{"compound": "lanthanum aluminum oxide (La3AlO6)", "space_group": "P3m1, #156", "method": "MACE-MPA-0 (machine-learned potential)", "lowest zone-center optical phonon frequency (negative if imaginary) [cm-1]": -221.1}
{"compound": "rhombohedral Bi", "space_group": "R-3m", "system": "-0.75% biaxial strain in the (0001) plane", "method": "GGA-PBEsol", "lowest zone-center optical phonon frequency (negative if imaginary) [cm-1]": 70.27}
{"compound": "GaB4N3P2", "space_group": "R3m, #160", "method": "GFN1-xTB (tight binding)", "lowest zone-center optical phonon frequency (negative if imaginary) [cm-1]": 107.4}
{"compound": "1T-TaSe2", "system": "-4.5% biaxial strain parallel to (0001)", "method": "LDA", "lowest zone-center optical phonon frequency (negative if imaginary) [cm-1]": 159.2}
{"compound": "potassium lutetium fluoride (KLuF4)", "space_group": "R-3m, #166", "method": "GGA-PBEsol", "lowest zone-center optical phonon frequency (negative if imaginary) [cm-1]": 83.73, "ε∞ (isotropic average)": 2.221, "n∞ (orientational average)": 1.490, "ne − no": 0.003}
{"compound": "Hg2SSe", "space_group": "P3m1, #156", "method": "GGA-PBEsol", "lowest zone-center optical phonon frequency (negative if imaginary) [cm-1]": 22.12}
{"compound": "Sn2CGe", "space_group": "Cm, #8", "method": "PET-MAD-S 1.6 (machine-learned potential)", "lowest zone-center optical phonon frequency (negative if imaginary) [cm-1]": 38.69}
{"compound": "In8Se7S", "space_group": "P3m1, #156", "method": "MACE-MPA-0+D3(BJ) (machine-learned potential)", "lowest zone-center optical phonon frequency (negative if imaginary) [cm-1]": 11.42}
{"compound": "niobium selenide (NbSe2)", "system": "2D sheet, isotropic in-plane strain of -1.5%", "method": "LDA", "lowest zone-center optical phonon frequency (negative if imaginary) [cm-1]": 129.9}
{"compound": "tantalum tungsten molybdenum sulfide (TaWMo2S8)", "space_group": "P3m1, #156", "method": "GFN1-xTB (tight binding)", "lowest zone-center optical phonon frequency (negative if imaginary) [cm-1]": 13.69}
{"compound": "S", "space_group": "P3_221, #154", "method": "r²SCAN", "remark": "doubtful: it relaxed to a cell whose proportions differ from the given one's by over 8%", "lowest zone-center optical phonon frequency (negative if imaginary) [cm-1]": 93.58}
{"compound": "LiIn intermetallic", "space_group": "Fd-3m, #227", "method": "MACE-MPA-0 (machine-learned potential)", "lowest zone-center optical phonon frequency (negative if imaginary) [cm-1]": 127.9}
{"compound": "MgGeN2", "space_group": "R-3m, #166", "method": "GGA-PBE", "lowest zone-center optical phonon frequency (negative if imaginary) [cm-1]": 122.7}
{"compound": "cerium boride (CeB6)", "space_group": "Pm-3m, #221", "method": "GGA-PBE", "lowest zone-center optical phonon frequency (negative if imaginary) [cm-1]": 173.0}
{"compound": "dhcp Al", "method": "GGA-PBEsol", "lowest zone-center optical phonon frequency (negative if imaginary) [cm-1]": 86.60}
{"compound": "nickel silicide (NiSi2)", "space_group": "Fm-3m, #225", "system": "-1.2% uniaxial deformation along [001]", "method": "MACE-MPA-0 (machine-learned potential)", "lowest zone-center optical phonon frequency (negative if imaginary) [cm-1]": 262.2}
{"compound": "calcium tin zirconium oxide (CaSnZr2O6)", "space_group": "P4/mmm, #123", "method": "GGA-PBE", "lowest zone-center optical phonon frequency (negative if imaginary) [cm-1]": -169.1}
{"compound": "GeSiO4", "space_group": "Cmmm, #65", "system": "-0.8% biaxial strain parallel to (001)", "method": "GGA-PBE", "lowest zone-center optical phonon frequency (negative if imaginary) [cm-1]": 182.9}
{"compound": "MgZnO2", "space_group": "P3m1", "method": "GGA-PBEsol", "lowest zone-center optical phonon frequency (negative if imaginary) [cm-1]": 130.8, "ε∞ (isotropic average)": 3.802, "n∞ (orientational average)": 1.950}
{"compound": "Li2GeO3", "space_group": "Cmc21", "system": "+0.5% biaxial strain in the (010) plane", "method": "GGA-PBE", "lowest zone-center optical phonon frequency (negative if imaginary) [cm-1]": 149.8}
{"compound": "tungsten molybdenum oxide (WMoO6)", "space_group": "P4mm, #99", "method": "SevenNet-l3i5 (machine-learned potential)", "lowest zone-center optical phonon frequency (negative if imaginary) [cm-1]": -106.4}
{"compound": "GaAlO3", "space_group": "R3c", "method": "GGA-PBE", "lowest zone-center optical phonon frequency (negative if imaginary) [cm-1]": 179.1}
{"compound": "NaCl-type RbH", "system": "-0.75% biaxial strain parallel to (001)", "method": "GGA-PBEsol", "lowest zone-center optical phonon frequency (negative if imaginary) [cm-1]": 426.1}
{"compound": "Al3P2As", "space_group": "Imm2, #44", "method": "LDA", "lowest zone-center optical phonon frequency (negative if imaginary) [cm-1]": 110.6}
{"compound": "TaSbO5", "space_group": "I4mm, #107", "method": "GGA-PBEsol", "lowest zone-center optical phonon frequency (negative if imaginary) [cm-1]": -154.2}
{"compound": "indium aluminum phosphide (In2Al5P7)", "space_group": "R3m, #160", "method": "GFN1-xTB (tight binding)", "lowest zone-center optical phonon frequency (negative if imaginary) [cm-1]": 32.65}
{"compound": "SnSiO4", "space_group": "I-4, #82", "method": "GGA-PBEsol", "lowest zone-center optical phonon frequency (negative if imaginary) [cm-1]": 118.0}
{"compound": "LiSbS3", "space_group": "R3c, #161", "method": "PET-MAD-S 1.6 (machine-learned potential)", "lowest zone-center optical phonon frequency (negative if imaginary) [cm-1]": 104.2}
{"compound": "wurtzite CdTe", "space_group": "P6_3mc, #186", "system": "+2% biaxial strain parallel to (0001)", "method": "PET-OMat-S (machine-learned potential)", "lowest zone-center optical phonon frequency (negative if imaginary) [cm-1]": 28.83}
{"compound": "yttrium aluminum nitride (YAlN2)", "space_group": "C2/m, #12", "method": "GGA-PBEsol", "lowest zone-center optical phonon frequency (negative if imaginary) [cm-1]": 154.9, "ε∞ (isotropic average)": 6.050, "n∞ (orientational average)": 2.460}
{"compound": "RbLiAu2 intermetallic", "space_group": "P4/mmm, #123", "method": "GGA-PBEsol", "lowest zone-center optical phonon frequency (negative if imaginary) [cm-1]": 49.34}
{"compound": "indium aluminum nitride (InAl5N6)", "space_group": "P3m1, #156", "method": "GGA-PBEsol", "lowest zone-center optical phonon frequency (negative if imaginary) [cm-1]": 76.75, "ε∞ (isotropic average)": 5.112, "n∞ (orientational average)": 2.261}